First-principles data

| Formula | Symmetry | Case | Method | C_Q(⁷⁵As) [MHz] | Voronoi spin population of the atom [electrons] |
|---|---|---|---|---|---|
| zinc-blende GaAs | F-43m | Zr on Ga's site, charge 0, spin 1/2, about D2 symmetry, nucleus: As with 4 Ga at 2.44 to 2.45 Å, 6.22 Å from the atom with the most spin, mean of 4 alike | DD-PBE0 on HSE06 geometries | -5.57 | 0.004 |